RPBE gives an O vacancy near the interface of nitrided SiO2 on Si(001) (5.0 Å into the amorphous SiO2 from interface 1, total charge 0, reaction: Si-Si + H2 → Si-H + H-Si) (remark: one path at one site in one model; not checked against measurements) an energy of the initial state relative to the neutral site alone and H2 in the gas of 0.09 eV, an energy of the transition state relative to the neutral site alone and H2 in the gas of 2.66 eV and an energy of the final state relative to the neutral site alone and H2 in the gas of 0.77 eV.
RPBE predicts that regular In-O bonding site near the all-amorphous interface of Al2O3 on InGaZnO4 (2.0 Å into the amorphous InGaZnO4 from interface 1, total charge 0, reaction: In-O + H2 → In-H + H-O) (remark: one path at one site in one model; the bonds that change differ from those named; not checked against measurements) has an energy of the initial state relative to the neutral site alone and H2 in the gas of 0.66 eV, an energy of the transition state relative to the neutral site alone and H2 in the gas of 1.43 eV and an energy of the final state relative to the neutral site alone and H2 in the gas of 0.22 eV.
r²SCAN predicts that regular In-O bonding site near the all-amorphous interface of SiO2 on InGaZnO4 (1.8 Å into the amorphous InGaZnO4 from interface 1, total charge 0, reaction: In-O + H2 → In-H + H-O) (remark: one path at one site in one model; not checked against measurements) has an energy of the initial state relative to the neutral site alone and H2 in the gas of 0.83 eV, an energy of the transition state relative to the neutral site alone and H2 in the gas of 1.09 eV and an energy of the final state relative to the neutral site alone and H2 in the gas of 1.03 eV.
HISS predicts that V_O near the interface of orthorhombic Hf0.5Zr0.5O2 with its (100) face on amorphous SiO2 (0.3 Å into the orthorhombic Hf0.5Zr0.5O2 from interface 1, total charge 0, reaction: the O vacancy + H2 → 2 H on its cations) (remark: one path at one site in one model; the bonds that change differ from those named; the reactants have a lower arrangement; not checked against measurements) has an energy of the initial state relative to the neutral site alone and H2 in the gas of 0.50 eV.
RPBE gives a regular In-O bond near the interface of amorphous Al2O3 on amorphous InGaZn4O7 (2.0 Å into the amorphous InGaZn4O7 from interface 2, total charge 0, reaction: In-O + H2 → In-H + H-O) (remark: one path at one site in one model; not checked against measurements) an energy of the initial state relative to the neutral site alone and H2 in the gas of 0.96 eV, an energy of the transition state relative to the neutral site alone and H2 in the gas of 1.92 eV and an energy of the final state relative to the neutral site alone and H2 in the gas of 1.53 eV.
HSE06 predicts that missing O atom near the interface of amorphous Al2O3 with amorphous InGa3Zn2O8 (6.7 Å into the amorphous InGa3Zn2O8 from interface 2, total charge 0, reaction: the O vacancy + H2 → 2 H on its cations) (remark: one path at one site in one model; not checked against measurements) has an energy of the initial state relative to the neutral site alone and H2 in the gas of 0.62 eV, an energy of the transition state relative to the neutral site alone and H2 in the gas of 1.84 eV and an energy of the final state relative to the neutral site alone and H2 in the gas of 0.96 eV.